Computed values

Compound; Space group; Case; Theory; Electronic density of states near the Fermi level (within about 0.2 eV) [states/eV per atom]; Degree of spin polarisation around E_F [%]; Largest single-site spin moment (m_max) [Bohr magnetons]
Ti4Fe2As3(010); #38; 5.5 Å film; DFT-PBEsol; 1.177; -5.80; 2.123
MnCuGa(10-10); #189; 8.1 Å film; r²SCAN+rVV10; 0.475; -30.39; 4.123